First-principles data

DFT (r2SCAN) run on ZrTi₂NbVN₅ [#160], nonmagnetic calculation finished: shear modulus μ = 136 GPa, modulus of elasticity = 353 GPa